First-principles data

At the vdW-DF-cx level, a Ge_Bi center in In₂GaP₂Bi (space group P3m1, No. 156) (1 of 4 replaced) (remark: doubtful: it includes the strain energy of another functional's geometry) shows a substitution energy E_sub of -0.28 eV.

At the MACE-MPA-0 (machine-learned potential) level, a sheet of La2O2Bi2SeS3 shows a formation energy per atom of -1.78 eV/atom.